{"compound": "cubic Cs₂Pb₂S₃", "space_group": "I2₁3", "method": "r2SCAN+rVV10", "net magnetization [μB/atom]": 0.0}
{"compound": "CaCdO2", "space_group": "Pmmm", "method": "HSE06 hybrid DFT", "net magnetization [μB/atom]": 0.0}
{"compound": "monoclinic Sr₂Bi₂O₂Te₃", "space_group": "C2/m", "method": "GGA-PBE", "net magnetization [μB/atom]": 0.0}
{"compound": "trigonal LiTlO", "space_group": "P3m1", "method": "r2SCAN meta-GGA", "net magnetization [μB/atom]": 0.0}